formula, case, method, remark, result
single chlorine adatom on a free-standing 2H-MoS2 monolayer compressed biaxially by 2%, -, rev-vdW-DF2, such values missed their lab check, (0/1+) level relative to the valence band maximum 0.08 eV; donor ionization energy (0/1+) 1.73 eV; position of the +1/0 defect transition level relative to E_vac -5.99 eV; acceptor ionization energy (1−/0) 0.96 eV; (1−/0) level's depth below the conduction band minimum 0.85 eV; position of the 0/-1 defect transition level relative to E_vac -5.11 eV
otherwise H-covered 4H-SiC(11-20), "reaction H(g) + F* → HF(g) (abstraction by a radical) at a surface Si atom, a neighbouring C bears H, 1.07 nm² cell", RPBE//r²SCAN+rVV10, r2SCAN+rVV10 missed its lab check on barriers; a barrierless path may exist; a lower path may exist, "E_a from the adsorbed state 1.26 eV; apparent barrier referenced to separated reactants 1.33 eV; reverse activation energy from the adsorbed products 1.14 eV; overall activation energy, largest rise from any state to a later one, with desorption included 1.33 eV"
the reaction Ru(cymene)(chd)* → Ru(cyclo[CH2CHCHCHCHCH])(cymene)* + H* on Ru(10-15) precovered with 5.9 O per nm², "1.69 nm² cell, chd: 1,3-cyclohexadiene, cymene: p-cymene", optB88-vdW//rev-vdW-DF2, "the same calculation in rev-vdW-DF2 missed its lab check on clean surfaces' barriers; the layer rearranges into a higher form than its reference, and a lower one may exist; an adsorbate's ring lies on the surface, and has nearly left its metal; an adsorbed state may be short-lived; it may split as it lands; the barrier may be far too high, as the path may not begin at the reactant's lowest pose; the search may have missed a lower arrangement of the layer", barrier height from the adsorbed reactant to the transition state 0.62 eV
wurtzite-structure GaN containing 16.7 at.% magnesium and 16.7 at.% titanium relative to total cations, "(0001) film at +2% biaxial strain, one quasi-random Ga32Mg8Ti8N48 cell", LDA, the same calculation in r2SCAN+rVV10 missed its lab check, high-frequency relative permittivity ε_∞ perpendicular to c 6.33; ion-clamped dielectric constant parallel to c 6.58